{"compound": "CH3CHCHC(CH3)O* on Al/Ni-terminated NiAl(110)", "method": "rev-vdW-DF2", "shortest bond from adsorbate C to surface Ni [Å]": 1.97, "shortest bond from adsorbate O to surface Al [Å]": 1.91, "longest C-C bond length within the adsorbate [Å]": 1.52, "C-O bond length within the adsorbate [Å]": 1.44}
{"compound": "CH2C(O)CHC(CH2)O adsorbed on the (010) surface of NiSi with mixed Ni/Si termination (lattice parameters b < a < c)", "method": "rev-vdW-DF2", "shortest bond from adsorbate C to surface Ni [Å]": 2.16, "shortest bond from adsorbate O to surface Si [Å]": 1.70, "shortest bond from adsorbate C to surface Si [Å]": 1.96, "longest C-C bond length within the adsorbate [Å]": 1.48, "longest C-O bond length within the adsorbate [Å]": 1.38}
{"compound": "CH3C(C)CH adsorbed on Ni(111)", "method": "rev-vdW-DF2", "shortest bond from adsorbate C to surface Ni [Å]": 1.82, "longest C-C bond length within the adsorbate [Å]": 1.50, "longest C-H bond length within the adsorbate [Å]": 1.11}
{"compound": "CH3C(N)NC(CH2)CH2 adsorbed on δ-Ni2Si(100) (b < a < c setting) with Ni termination", "method": "rev-vdW-DF2", "shortest bond from adsorbate C to surface Ni [Å]": 2.03, "shortest bond from adsorbate N to surface Si [Å]": 1.72, "shortest bond from adsorbate N to surface Ni [Å]": 1.92, "longest C-C bond length within the adsorbate [Å]": 1.50, "longest C-N bond length within the adsorbate [Å]": 1.36}